First-principles data

Crystal	Symmetry	Method	Modulus of elasticity in shear [GPa]	Young modulus [GPa]
Sc3Ga2Ge3	I4cm	r²SCAN	41	106
Sr3(BO3)As	P6_3/mmc	r²SCAN	41	100
HfP2O6F2	P-3m1	r2SCAN+rVV10	34	79
Pd4Au3Al	C2/m	r²SCAN	31	86
BiInSe	Pnma	r2SCAN+rVV10	17	42
NaAg2CuTe2	C2/m	r²SCAN	8	22
MgCdSi2P4	I-4	r²SCAN	40.2	104
MgCoNi	Cmcm	r²SCAN	58	149
Zr3GeN2	P63/mmc	r²SCAN	102	260
C15 YNi2	-	r²SCAN	51	135
AgBO2	Cc	r²SCAN	11	29
Sr2PdTl3	Cm	r²SCAN	18	47